loss of SiH<sub>3</sub> from adsorbed SiH<sub>3</sub>N(CH<sub>3</sub>)<sub>2</sub>, giving N(CH<sub>3</sub>)<sub>2</sub>* and SiH<sub>3</sub>*, on Si-terminated CoSi<sub>2</sub>(111) already carrying 1.8 PF<sub>3</sub> per nm², in-plane cell area 1.12 nm² / harmonic transition-state theory on optB88-vdW//rev-vdW-DF2 (remark: the same calculation in rev-vdW-DF2 missed its lab check on clean surfaces' barriers; a lower path may have been missed; may be too fast, as any rise to the separated fragments isn't counted) / lg(k<sub>fwd</sub>/s⁻¹) at 200 °C 7.7 / lg(k<sub>fwd</sub>/s⁻¹) at 300 °C 8.5 / lg(k<sub>fwd</sub>/s⁻¹) at 400 °C 9.0
reaction Rh(acac)(cod)* + H* → Rh(cod)* + Hacac* on Rh(100), Hacac: acetylacetone (enol), acac: acetylacetonate, cod: 1,5-cyclooctadiene / harmonic transition-state theory on rev-vdW-DF2 (remark: this method missed its lab check on barriers; the saddle is only one stage's, and another may be higher; DFT didn't follow the whole path) / log₁₀(k<sub>1</sub>/s⁻¹), forward step, per site with θ = 1 for each adsorbed reactant, T = 200 °C 4.2 / log₁₀(k<sub>1</sub>/s⁻¹), forward step, per site with θ = 1 for each adsorbed reactant, T = 300 °C 5.8 / log₁₀(k<sub>1</sub>/s⁻¹), forward step, per site with θ = 1 for each adsorbed reactant, T = 400 °C 6.9 / log10(k<sub>rev</sub>/s⁻¹) at 300 °C, per site at unit coverages 4.0
reaction Ni(EtCp)2* + H* → Ni(EtCp)* + EtCpH* on Ni/Si-terminated NiSi(111) precovered with 2.6 H per nm², 1.54 nm² cell, EtCpH: 1-ethylcyclopentadiene / harmonic transition-state theory on rev-vdW-DF2 (remark: this method missed its lab check on clean surfaces' barriers; the layer rearranges into a higher form than its reference, and a lower one may exist; the barrier may be too low, as DFT didn't follow the whole path; DFT didn't follow the whole path; the saddle is mainly another motion than the bond's breaking; may be too fast, as any rise to the separated fragments isn't counted) / log₁₀(k<sub>1</sub>/s⁻¹), forward step, per site with θ = 1 for each adsorbed reactant, T = 200 °C 0.6 / log₁₀(k<sub>1</sub>/s⁻¹), forward step, per site with θ = 1 for each adsorbed reactant, T = 300 °C 2.8 / log₁₀(k<sub>1</sub>/s⁻¹), forward step, per site with θ = 1 for each adsorbed reactant, T = 400 °C 4.4
the reaction HCOOH* → HCOO* + H* on Ir(211) precovered with 9.1 CO per nm², 1.09 nm² cell / harmonic transition-state theory on RPBE//rev-vdW-DF2 (remark: the reactant is unbound in this method, so this means little) / lg(k<sub>fwd</sub>/s⁻¹) at 200 °C 7.4 / lg(k<sub>fwd</sub>/s⁻¹) at 300 °C 8.4 / lg(k<sub>fwd</sub>/s⁻¹) at 400 °C 9.1
reaction CH3* → CH2* + H* on Si-terminated MnP-type RhSi(011) (axes b < a < c) precovered with 8.8 CH3 per nm², in-plane cell area 1.58 nm² / harmonic transition-state theory on rev-vdW-DF2 (remark: this method missed its lab check on clean surfaces' barriers; the layer rearranges into a lower form than its reference; the layer has a lower arrangement that the search missed; counts from the reactant's rearranged layer; the search may have missed a lower arrangement of the layer) / lg(k<sub>fwd</sub>/s⁻¹) at 200 °C 6.0 / lg(k<sub>fwd</sub>/s⁻¹) at 300 °C 7.2 / lg(k<sub>fwd</sub>/s⁻¹) at 400 °C 8.1
CHNH(ads) → HCN(ads) + H(ads) on Al-terminated Ni<sub>2</sub>Al<sub>3</sub>(10-11) / harmonic transition-state theory on optB88-vdW//rev-vdW-DF2 (remark: the same calculation in rev-vdW-DF2 missed its lab check on barriers) / lg(k<sub>fwd</sub>/s⁻¹) at 200 °C -4.3 / lg(k<sub>fwd</sub>/s⁻¹) at 300 °C -1.2 / lg(k<sub>fwd</sub>/s⁻¹) at 400 °C 1.0 / log10(k<sub>rev</sub>/s⁻¹) at 300 °C, per site at unit coverages -1.9
CH<sub>3</sub>NH* dissociation to CH<sub>2</sub>NH* + H* on the RuAl(110) surface exposing both Al and Ru / harmonic transition-state theory on r2SCAN+rVV10//rev-vdW-DF2 (remark: the same calculation in rev-vdW-DF2 missed its lab check on barriers; the slab's lower magnetic state isn't used) / lg(k<sub>fwd</sub>/s⁻¹) at 200 °C 9.0 / lg(k<sub>fwd</sub>/s⁻¹) at 300 °C 9.6 / lg(k<sub>fwd</sub>/s⁻¹) at 400 °C 10.1 / log10(k<sub>rev</sub>/s⁻¹) at 300 °C, per site at unit coverages 3.5
surface step NH<sub>2</sub>* + O* → NH* + OH* on the Al-terminated (110) surface of D0_23 ZrAl<sub>3</sub> / harmonic transition-state theory on rev-vdW-DF2 (remark: this method missed its lab check on barriers) / log₁₀(k<sub>1</sub>/s⁻¹), forward step, per site with θ = 1 for each adsorbed reactant, T = 200 °C 0.4 / log₁₀(k<sub>1</sub>/s⁻¹), forward step, per site with θ = 1 for each adsorbed reactant, T = 300 °C 2.6 / log₁₀(k<sub>1</sub>/s⁻¹), forward step, per site with θ = 1 for each adsorbed reactant, T = 400 °C 4.1 / log10(k<sub>rev</sub>/s⁻¹) at 300 °C, per site at unit coverages 7.7
reaction Mo(CH2CHCH2)Cp(CO)2* + O* → Mo(CH2CHCH2)Cp(CO)* + CO2* on Mo(321) precovered with 10.8 O per nm², in-plane cell area 1.67 nm² / harmonic transition-state theory on RPBE//rev-vdW-DF2 (remark: an adsorbed state may be short-lived; it may split as it lands; the barrier may be far too high, as the path may not begin at the reactant's lowest pose; the layer rearranges into a higher form than its reference, and a lower one may exist; only an estimate, as no saddle converged; may be too fast, as any rise to the separated fragments isn't counted) / log₁₀(k<sub>1</sub>/s⁻¹), forward step, per site with θ = 1 for each adsorbed reactant, T = 200 °C -21.9 / log₁₀(k<sub>1</sub>/s⁻¹), forward step, per site with θ = 1 for each adsorbed reactant, T = 300 °C -16.0 / log₁₀(k<sub>1</sub>/s⁻¹), forward step, per site with θ = 1 for each adsorbed reactant, T = 400 °C -11.9
the reaction MoO2Br2* + Si* → MoO2Br* + SiBr* on Mo/Si-terminated tetragonal MoSi2(110) / harmonic transition-state theory on rev-vdW-DF2 (remark: this method missed its lab check on barriers) / log₁₀(k<sub>1</sub>/s⁻¹), forward step, per site with θ = 1 for each adsorbed reactant, T = 200 °C 5.0 / log₁₀(k<sub>1</sub>/s⁻¹), forward step, per site with θ = 1 for each adsorbed reactant, T = 300 °C 6.5 / log₁₀(k<sub>1</sub>/s⁻¹), forward step, per site with θ = 1 for each adsorbed reactant, T = 400 °C 7.6 / log10(k<sub>rev</sub>/s⁻¹) at 300 °C, per site at unit coverages 9.5
reaction HfCpN* → Hf(Cp)* + N* on Hf/N-terminated HfN(100) / harmonic transition-state theory on r2SCAN+rVV10//rev-vdW-DF2 (remark: the same calculation in rev-vdW-DF2 missed its lab check on barriers) / lg(k<sub>fwd</sub>/s⁻¹) at 200 °C -17.6 / lg(k<sub>fwd</sub>/s⁻¹) at 300 °C -12.3 / lg(k<sub>fwd</sub>/s⁻¹) at 400 °C -8.6 / log10(k<sub>rev</sub>/s⁻¹) at 300 °C, per site at unit coverages 8.7
reaction Ru(C6H6)(tmm)* → Ru(cyclo[CCHCHCHCHCH])(tmm)* + H* on Ru(0001) precovered with 7.5 CO per nm², 1.59 nm² cell, tmm: trimethylenemethane / harmonic transition-state theory on RPBE//rev-vdW-DF2 (remark: may be too fast, as any rise to the separated fragments isn't counted; the reactant is unbound in this method, so this means little) / lg(k<sub>fwd</sub>/s⁻¹) at 200 °C 7.0 / lg(k<sub>fwd</sub>/s⁻¹) at 300 °C 8.0 / lg(k<sub>fwd</sub>/s⁻¹) at 400 °C 8.8
SiH<sub>3</sub>Cl* → SiH<sub>3</sub>* + Cl* over Si-terminated NiSi<sub>2</sub>(111) in the presence of 5.2 CH<sub>2</sub>CHCH<sub>2</sub> per nm², in-plane cell area 1.15 nm² / harmonic transition-state theory on optB88-vdW//rev-vdW-DF2 (remark: the same calculation in rev-vdW-DF2 missed its lab check on clean surfaces' barriers; the surface itself rearranges; the layer has a lower arrangement that the search missed; the layer rearranges into a higher form than its reference, and a lower one may exist; the search may have missed a lower arrangement of the layer; only an estimate, as no saddle converged) / lg(k<sub>fwd</sub>/s⁻¹) at 200 °C -13.6 / lg(k<sub>fwd</sub>/s⁻¹) at 300 °C -9.3 / lg(k<sub>fwd</sub>/s⁻¹) at 400 °C -6.3 / log10(k<sub>rev</sub>/s⁻¹) at 300 °C, per site at unit coverages -10.1
reaction Ti(C6H6)2* → Ti(cyclo[CCHCHCHCHCH])(C6H6)* + H* on Si/Ti-terminated Ti5Si3(0001) / harmonic transition-state theory on RPBE//rev-vdW-DF2 (remark: the program warned about an electronic state) / lg(k<sub>fwd</sub>/s⁻¹) at 200 °C 10.7 / lg(k<sub>fwd</sub>/s⁻¹) at 300 °C 11.1 / lg(k<sub>fwd</sub>/s⁻¹) at 400 °C 11.4 / log10(k<sub>rev</sub>/s⁻¹) at 300 °C, per site at unit coverages -6.5 / log10 of the reaction probability per incident gas molecule at 300 °C -3.4
surface step H<sub>2</sub>* → 2 H* over mixed Al/Rh-terminated RhAl(110) carrying 13.8 H per nm², in-plane cell area 1.01 nm² / harmonic transition-state theory on r2SCAN+rVV10//rev-vdW-DF2 (remark: the same calculation in rev-vdW-DF2 missed its lab check on clean surfaces' barriers; getting through the layer probably has a higher barrier) / lg(k<sub>fwd</sub>/s⁻¹) at 200 °C 10.7 / lg(k<sub>fwd</sub>/s⁻¹) at 300 °C 10.5 / lg(k<sub>fwd</sub>/s⁻¹) at 400 °C 10.4 / log10(k<sub>rev</sub>/s⁻¹) at 300 °C, per site at unit coverages 11.5 / log10 of the reactive sticking probability at 300 °C, assuming no blocking by the layer -1.0
reaction TiCpCl3* → TiCl3* + (Cp)* on Si-terminated C54-TiSi2(111) precovered with 3.7 N(CH3)2 per nm², in-plane cell area 1.36 nm² / harmonic transition-state theory on r2SCAN+rVV10//rev-vdW-DF2 (remark: the same calculation in rev-vdW-DF2 missed its lab check on clean surfaces' barriers; the surface itself rearranges; the layer rearranges into a higher form than its reference, and a lower one may exist; a lower path may have been missed; only an estimate, as no saddle converged; may be too fast, as any rise to the separated fragments isn't counted) / lg(k<sub>fwd</sub>/s⁻¹) at 200 °C -24.4 / lg(k<sub>fwd</sub>/s⁻¹) at 300 °C -17.9 / lg(k<sub>fwd</sub>/s⁻¹) at 400 °C -13.3 / log10 of the reactive sticking probability at 300 °C, assuming no blocking by the layer -28.8